Ca2Ni3Sn2 (Pmma) by r2SCAN meta-GGA -> volume-specific absorption cross-section σ_abs/V of a small sphere in H₂O (400–700 nm) 28 μm²/μm³, volume-specific absorption cross-section σ_abs/V of a small sphere in H₂O (700–1350 nm) 5.9 μm²/μm³
MoRu3 (P63/mmc) by r2SCAN meta-GGA -> reflectance at 450 nm 67 %, reflectance at 550 nm 63 %, reflectance at 633 nm 63 %, reflectance at 650 nm 63 %